First-principles data

Ga2 Li2 Se3 Te1 (C2) | PBEsol | computed lowest direct band-gap energy E_dir 1.951 eV
Al1 Na1 Se2 (I-42d), uniaxially strained by +1.6% along [110] | DD-PBE0 | computed lowest direct band-gap energy E_dir 4.215 eV
C4H5N3O2 (P1) | vdW-DF-C09 | computed lowest direct band-gap energy E_dir 2.227 eV
Rb2K2AuBr2Cl (P2/m), +3.6% biaxial strain in the (001) plane, other dimensions held | HSE06 | computed lowest direct band-gap energy E_dir 3.744 eV | strain energy Es 7.730 meV/atom | mean in-plane normal stress in the tension-positive convention 0.868 GPa